{"compound": "the reaction Ir(MeCp)* + H* → Ir* + MeCpH* on Ir(100)", "system": "MeCpH: 1-methylcyclopentadiene", "method": "optB88-vdW//rev-vdW-DF2", "remark": "the same calculation in rev-vdW-DF2 missed its lab check; only an estimate, as no saddle converged", "ETS − EIS, with the reactants adsorbed separately as the initial state [eV]": 2.04}
{"compound": "the reaction Rh(acac)* + H* → Rh* + Hacac* on Rh(100)", "system": "Hacac: acetylacetone (enol), acac: acetylacetonate", "method": "RPBE//rev-vdW-DF2", "ETS − EIS, with the reactants adsorbed separately as the initial state [eV]": 1.10}